Compound; Case; Method; Remark; Result
clean Mo(110) surface; "reaction Mo(NtBu)2(NMe2)2 → Mo(NtBu)(NMe2)2* + NtBu* (Mo(NtBu)2(NMe2)2 = bis(tert-butylimido)bis(dimethylamido)molybdenum) at a full inhibitor layer of butanal (bound by butanal → C4H7O* + ½ H2; 5.9 per nm²), supercell area 1.54 nm², p_gas = 10 Pa"; transition-state theory on r2SCAN+rVV10; "not checked against measurements; a structure isn't fully relaxed; a surface atom is drawn up, over an unknown barrier; from a constrained structure, not a true saddle; its electronic state is in doubt; the inhibitors move aside, over an unknown barrier; with estimated vibrations"; "log10 of the prefactor of the reaction from the adsorbed state in s⁻¹ at 250 °C 9.5; log10 of the rate constant from the adsorbed state in s⁻¹ at 250 °C -48.3"
clean Ru(0001) surface; reaction SiMe2(tBu)(NMe2) → SiMe2(tBu)* + NMe2* (SiMe2(tBu)(NMe2) = (tert-butyl)(dimethylamino)dimethylsilane), supercell area 1.01 nm², p_gas = 10 Pa; transition-state theory on r2SCAN+rVV10; "this method missed its lab check on sticking probabilities; a lower path may exist; crowded by its periodic images; with estimated vibrations"; "log10 of the prefactor of the reaction from the adsorbed state in s⁻¹ at 250 °C 12.6; log10 of the rate constant from the adsorbed state in s⁻¹ at 250 °C 1.1"
amorphous SiO₂ surface with an OH density of 4.1 nm⁻²; "reaction O-[C4H12NSi]* + MoO2Br2 → O-MoOBr2(O[C4H12NSi])* at a full inhibitor layer of bis(dimethylamino)dimethylsilane (bound by SiMe2(NMe2)2 + H* → SiC4H12N* + C2H7N; 2.1 per nm²), less one molecule per cell,, supercell area 1.45 nm², p_gas = 10 Pa"; transition-state theory on r2SCAN+rVV10; "not checked against measurements; an unconfirmed saddle; one patch of a glass that a learned potential made; the reference layer relaxed to a lower form; the slab has a lower form; with estimated vibrations"; "log10 of the prefactor of the reaction from the adsorbed state in s⁻¹ at 400 °C 13.2; log10 of the rate constant from the adsorbed state in s⁻¹ at 400 °C 0.5"
clean W(110) surface; "reaction HfCp(NMe2)3 → C11H22HfN3* + H* (by C-H scission; HfCp(NMe2)3 = (cyclopentadienyl)tris(dimethylamido)hafnium) at a full inhibitor layer of octylphosphonic acid (bound by OctPO3H2 → PC8H18O3* + ½ H2; 5.4 per nm²), less one molecule per cell,, supercell area 1.48 nm², p_gas = 10 Pa"; transition-state theory on r2SCAN+rVV10; "not checked against measurements; a surface atom is drawn up, over an unknown barrier; from a constrained structure, not a true saddle; the reference layer relaxed to a lower form; with estimated vibrations"; "log10 of the prefactor of the reaction from the adsorbed state in s⁻¹ at 250 °C 8.2; log10 of the rate constant from the adsorbed state in s⁻¹ at 250 °C -73.0"
TiN(111) surface with a full O monolayer at bulk-continuation N sites, one in three O present as O-H; "reaction O-H* + Ru(EtCp)2 → O-Ru(EtCp)* + EtCpH (Ru(EtCp)2 = bis(ethylcyclopentadienyl)ruthenium) at a full inhibitor layer of trimethoxy(propyl)silane (bound by Si(nPr)(OMe)3 + H* → SiC5H13O2* + CH4O; 1.8 per nm²), less one molecule per cell,, supercell area 1.62 nm², p_gas = 10 Pa"; transition-state theory on r2SCAN+rVV10; "not checked against measurements; a higher saddle may lie on the way; with estimated vibrations"; log10 of the prefactor of the reaction from the adsorbed state in s⁻¹ at 250 °C 13.5
amorphous HfO2 with 6.7 OH per nm²; "reaction [C4H9N]H* + Hf(NMe2)4 → [C4H9N]Hf(NMe2)3* + HNMe2 (Hf(NMe2)4 = tetrakis(dimethylamido)hafnium) at a full inhibitor layer of butylamine (bound by BuNH2 + OH* → C4H10N* + H2O; 4.2 per nm²), 1.19 nm² cell, gas at 10 Pa"; transition-state theory on r2SCAN+rVV10; "not checked against measurements; one patch of a glass that a learned potential made; with estimated vibrations"; "log10 of the prefactor of the reaction from the adsorbed state in s⁻¹ at 250 °C 7.5; log10 of the rate constant from the adsorbed state in s⁻¹ at 250 °C -15.0"
amorphous Si3N4 with 4.3 NH2 and 4.3 NH per nm²; "reaction [C5H9O2]* + MoO2Cl2 → Cl* + [C5H9O2]MoO2Cl at a full inhibitor layer of pivalic acid (bound by tBuCOOH + NH2* → C5H9O2* + NH3; 3.4 per nm²), less one molecule per cell,, 1.16 nm² cell, gas at 10 Pa"; transition-state theory on r2SCAN+rVV10; "not checked against measurements; from a constrained structure, not a true saddle; its edge-sharing tetrahedra may be unusually reactive; one patch of a glass that a learned potential made; the slab has a lower form; with estimated vibrations"; "log10 of the prefactor of the reaction from the adsorbed state in s⁻¹ at 400 °C 13.2; log10 of the rate constant from the adsorbed state in s⁻¹ at 400 °C 2.0"
amorphous Al2O3 with 7.2 OH per nm²; "reaction [C11H19O2]* + Mo(CO)6 → [C11H19O2]Mo(CO)5* + CO at a full inhibitor layer of 2,2,6,6-tetramethyl-3,5-heptanedione (enol) (bound by Hthd + OH* → C11H19O2* + H2O; 1.8 per nm²), less one molecule per cell,, 1.11 nm² cell, gas at 10 Pa"; transition-state theory on r2SCAN+rVV10; "not checked against measurements; one patch of a glass that a learned potential made; the slab has a lower form; with estimated vibrations"; "log10 of the prefactor of the reaction from the adsorbed state in s⁻¹ at 250 °C 11.8; log10 of the rate constant from the adsorbed state in s⁻¹ at 250 °C -6.5"
clean Cu(111) surface; "reaction Ru(EtCp)2 → Ru(EtCp)* + EtCp* (Ru(EtCp)2 = bis(ethylcyclopentadienyl)ruthenium) at a full inhibitor layer of iodoethane (bound by EtI → C2H5* + I*; 2.7 per nm²), supercell area 1.48 nm², p_gas = 10 Pa"; transition-state theory on r2SCAN+rVV10; "not checked against measurements; a surface atom is drawn up, over an unknown barrier; from a constrained structure, not a true saddle; with estimated vibrations"; "log10 of the prefactor of the reaction from the adsorbed state in s⁻¹ at 250 °C 13.9; log10 of the rate constant from the adsorbed state in s⁻¹ at 250 °C -18.0"
Si(100)-(2×1):H with one H per dimer atom; reaction Si-H* + HfCp(NMe2)3 → Si-NMe2* + HfH(C5H5)(NMe2)2 (HfCp(NMe2)3 = (cyclopentadienyl)tris(dimethylamido)hafnium), supercell area 1.18 nm², p_gas = 10 Pa; transition-state theory on r2SCAN+rVV10; "this method missed its lab check on sticking probabilities; a lower path may exist; with estimated vibrations"; "log10 of the prefactor of the reaction from the adsorbed state in s⁻¹ at 250 °C 12.8; log10 of the rate constant from the adsorbed state in s⁻¹ at 250 °C 1.7"